B at the fcc Ir Σ9 (221)[1-10] symmetric tilt GB, most energetically favourable site, 1 impurity atom per 0.89 nm² by r²SCAN => smallest B-Ir spacing around the B solute 2.09 Å, Bader charge of solute B 0.34 e, V_Vor(B solute) 10.7 Å³